Computed values

| formula | system | functional | remark | log10(reaction probability per collision from the gas) at 300 °C, site blocking by the layer ignored |
|---|---|---|---|---|
| bond-breaking step MoOCl4* → MoCl4* + oxygen adatom on molybdenum (110) with a preadsorbed CO density of 10.7 nm⁻² | simulation cell of 1.12 nm² in the surface plane | harmonic transition-state theory on r²SCAN+rVV10//rev-vdW-DF2 | the same calculation in rev-vdW-DF2 missed its lab check on clean surfaces' barriers; the layer rearranges into a higher form than its reference, and a lower one may exist; any barrier to entering the layer is left out; only an estimate, as no saddle converged | -0.6 |
| surface reaction RuOF4_ads → RuOF3_ads + F_ads on Ru(0001) with 9.8 × 10¹⁴ cm⁻² of preadsorbed O | simulation cell of 1.02 nm² in the surface plane | harmonic transition-state theory on rev-vdW-DF2 | this method missed its lab check on clean surfaces' barriers; the barrier may be too high, as the path starts above the reactants' lowest state; the layer rearranges into a higher form than its reference, and a lower one may exist; the path may rise further; only an estimate, as no saddle converged; may be too fast, as any rise to the separated fragments isn't counted | 0.0 |